{"formula": "alpha-BeO", "case": "-1.5% biaxial strain in the (0001) plane", "xc": "GGA-PBEsol", "compression modulus [GPa]": 240, "experiment": "unstrained BeO (P63mc): bulk modulus 224 GPa (room temperature or extrapolated to static limit)"}
{"formula": "zircon-type HfSiO4", "case": "at 6 GPa", "xc": "GGA-PBEsol", "compression modulus [GPa]": 259}